Calculated properties

With PBEsol, we obtain for intergranular diffusion of Ru along the Σ9 (221)[11̄0] symmetric tilt boundary in fcc Rh (remark: the same calculation in r2SCAN missed its lab check) an Em(Ru_Rh–V_Rh) along [11̄0] of 1.01 eV, an Em(Ru_Rh–V_Rh) along [114̄] of 1.01 eV, a migration energy of the Ru interstitial or interstitialcy along [11̄0] of 1.04 eV and a migration energy of the Ru interstitial or interstitialcy along [114̄] of 1.42 eV.
Calculations on RuCp adsorbed on Al-terminated RuAl(100) precovered with 7.4 Al per nm² (simulation cell of 1.07 nm² in the surface plane) with rev-vdW-DF2 (remark: this method missed its lab check on clean surfaces) yield an energy of formation from Ru(s), CH₄(g) and H₂(g) of 3.65 eV and a change in adsorption energy relative to the clean surface (positive = weaker binding) of -1.13 eV.
Calculations on the gas-phase oxidative addition Ru(cymene) + CH3OH → RuH(cymene)(CH3O) (cymene: p-cymene) with PBE0-D3(BJ)//ωB97X-D3(BJ) (ωB97X-V for some structures) (remark: the same calculation in ωB97M-V missed its lab check on transition metals' reaction enthalpies) yield a ΔH_rxn at 298 K of -157.6 kJ/mol.
With r2SCAN-D4//ωB97X-D3(BJ), we obtain for the gas-phase ion-pair formation e⁻ + PMe2(NiPr2) → PMe2⁻ + NiPr2⁺ (rearranged) + e⁻ (remark: not checked against measurements) a 0 K thermochemical threshold energy of 6.85 eV.
With RPBE//rev-vdW-DF2, we obtain for the reaction Si2H6* → SiH3SiH2* + H* on Ru/Si-terminated CsCl-type RuSi(110) precovered with 7.2 Cl per nm² (0.97 nm² cell) (remark: the surface itself rearranges; an adsorbate has partly split; the layer rearranges into a higher form than its reference, and a lower one may exist) a reverse activation barrier from the separately adsorbed products of 0.37 eV.
Calculations on the B_C-O_C associate in diamond (carbon) (ground-state configuration in each charge state) with r2SCAN yield a relaxation volume of the defect with charge 0 of 3.9 Å^3, a lower bound over defect orientations of the formation energy change per unit tensile biaxial strain in the (001) plane, defect charge 0 of -210 meV/%, an upper bound over defect orientations of the formation energy change per unit tensile biaxial strain in the (001) plane, defect charge 0 of -166 meV/%, a strain sensitivity of the defect formation energy under [110] uniaxial tensile stress, signed minimum over orientations (q = 0) of -188 meV/% and a strain derivative of the defect formation energy for uniaxial stress along [110] (tensile strain positive), charge state 0, maximum over defect orientations of -20 meV/%.
Calculations on a shorted capacitor of wurtzite Ga0.67Sc0.33N (0001) between C-ended TaC(111) electrodes (8 cation planes thick, ordered alloy with zigzag chains of the rarer cation, rock-salt TaC strained to fit the film, abrupt single-domain model, planes counted from the interface that the polarization points away from) with r2SCAN+rVV10 (remark: not checked against measurements) yield a plane-resolved DOS at E = EF in cation plane no. 1 of 0.065 per eV per cation, a plane-resolved DOS at E = EF in cation plane no. 2 of 0.0042 per eV per cation, a plane-resolved DOS at E = EF in cation plane no. 3 of 0.00055 per eV per cation, a plane-resolved DOS at E = EF in cation plane no. 4 of 7.5e-05 per eV per cation, a plane-resolved DOS at E = EF in cation plane no. 5 of 6.5e-05 per eV per cation and a plane-resolved DOS at E = EF in cation plane no. 6 of 0.00036 per eV per cation.
Calculations on an O atom (bonded to 3 In; to 4 In without the defect; 3.84 Å from the defect) at an O vacancy (charge +2; the missing O was bonded to 4 In; nearest metals In at 2.2 Å, In at 2.3 Å, In at 2.3 Å, In at 2.5 Å and In at 3.6 Å) in amorphous In-Ga oxide (In:Ga = 2:1) with LAK on r2SCAN geometries (remark: such values missed their lab check; a learned potential made the glass) yield a NQCC C_Q for ¹⁷O of -3.93 MHz.
Calculations on Ge,Sn-codoped polar orthorhombic ZrO₂ (Pca2₁) with 3.12% Ge and 3.12% Sn on the cation sites (σ = 0, Zr₃₀GeSnO₆₄ SQS (one configuration), monodomain, direction 1 = longest axis, direction 3 = +P defined from the fluorite structure) with LDA (remark: not checked against measurements) yield a piezoelectric coefficient e33 of -1.98 C/m², a piezoelectric coefficient e31 of -1.72 C/m², a piezoelectric coefficient e32 of -1.92 C/m², a piezoelectric coefficient e15 of -0.25 C/m² and a piezoelectric coefficient e24 of 0.82 C/m².
Calculations on one palladium atom incorporated substitutionally on the titanium sublattice 4.5 Å beneath the C49-TiSi₂(021) surface terminated by silicon (axis setting a < c < b) with r2SCAN+rVV10 on rescaled rev-vdW-DF2 geometries (remark: the same calculation in rev-vdW-DF2 missed its lab check on pure metals; the real surface would probably be partly covered by its own adatoms) yield an E_sub (Pd replacing Ti, solid Pd and Ti as references) of 2.67 eV.
With r2SCAN, we obtain for Ga-for-Ta substitution in amorphous Ni₅₀Ta₅₀ (site-averaged) (remark: a learned potential made the glass) a Bader partial charge of gallium of -0.26 e, a volume enclosed by the zero-flux surfaces around Ga of 14.6 Å^3, an on-site magnetic moment of Ga of 0 Bohr magnetons and a dNN of Ga of 2.38 Å.
Calculations on Ptᵢ in 4H-carborundum (4H polytype, charge +1, spin 1/2, about C1 symmetry, nucleus: Pt with 3 C at 1.93 to 2.18 Å and 4 Si at 2.14 to 2.53 Å, part of the defect, 1.93 Å from the atom with the most spin) with DD-PBE0 on HSE06 geometries yield a Voronoi spin population of the atom of 0.152 electrons.